{"compound": "AlSnSbO6", "space_group": "P-31c", "method": "r2SCAN shifted to the HSE06 gap", "energy at which direct absorption first reaches 1 per micrometre [eV]": 3.68, "calculated onset energy in excess of the band gap E_g [eV]": 0.12, "energy at which direct absorption first reaches 10 per micrometre [eV]": 5.77, "direct absorption coefficient at 589 nm [per μm]": 0.00, "ideal solar cell efficiency for a 0.5 μm thick absorber with direct absorption only [%]": 0.6}
{"compound": "La3CoGa", "space_group": "C2/m", "method": "r2SCAN", "incompressibility [GPa]": 40}